compound, space group, theory, remark, result
SeO3, R-3c, PET-MAD-S 1.6 (machine-learned potential), -, shear modulus (Hill average) 151.1 GPa; Young's modulus (Hill average) 338.1 GPa; elastic constant C11 310.2 GPa; elastic constant C12 1.35 GPa; elastic constant C13 91.40 GPa; elastic constant C33 375.4 GPa
Li2SnGeSe4, Cm, SevenNet-0 (machine-learned potential), doubtful: it relaxed to a cell whose proportions differ from the given one's by over 8%, shear modulus (Hill average) 7.22 GPa; Young's modulus (Hill average) 18.77 GPa; Poisson's ratio (Hill average) 0.301; longitudinal speed of sound in a polycrystal 2.439 km/s; transverse speed of sound in a polycrystal 1.302 km/s; elastic Debye temperature 147.3 K
orthorhombic Ti2HfC, Cmmm, PET-OMat-S (machine-learned potential), -, shear modulus (Hill average) 52.66 GPa; Young's modulus (Hill average) 138.4 GPa; Poisson's ratio (Hill average) 0.315; longitudinal speed of sound in a polycrystal 5.080 km/s; transverse speed of sound in a polycrystal 2.642 km/s; elastic Debye temperature 351.1 K
Cr2Ir3Pt3, Fmmm, PET-OMat-S (machine-learned potential), -, shear modulus (Hill average) 140.7 GPa; Young's modulus (Hill average) 348.2 GPa; Poisson's ratio (Hill average) 0.237; longitudinal speed of sound in a polycrystal 4.719 km/s; transverse speed of sound in a polycrystal 2.771 km/s; elastic Debye temperature 376.4 K
trigonal Zn2PtSc3, P-3m1, PET-OMat-S (machine-learned potential), -, shear modulus (Hill average) 39.19 GPa; Young's modulus (Hill average) 103.1 GPa; elastic constant C11 159.8 GPa; elastic constant C12 70.48 GPa; elastic constant C13 50.39 GPa; elastic constant C33 175.3 GPa
rhombohedral HfCdMg3O6, R3m, PET-OMat-S (machine-learned potential), -, shear modulus (Hill average) 41.96 GPa; Young's modulus (Hill average) 112.2 GPa; elastic constant C11 197.0 GPa; elastic constant C12 106.1 GPa; elastic constant C13 59.27 GPa; elastic constant C33 194.8 GPa
tetragonal AlZn2NaSe4, I-42m, PBEsol, -, shear modulus (Hill average) 15.81 GPa; Young's modulus (Hill average) 43.01 GPa; elastic constant C11 70.11 GPa; elastic constant C12 42.81 GPa; elastic constant C13 44.56 GPa
Pd5Sn2, P4/mmm, MACE-MPA-0 (machine-learned potential), -, shear modulus (Hill average) 40.65 GPa; Young's modulus (Hill average) 109.8 GPa; elastic constant C11 158.9 GPa; elastic constant C12 94.64 GPa; elastic constant C13 111.8 GPa; elastic constant C33 151.0 GPa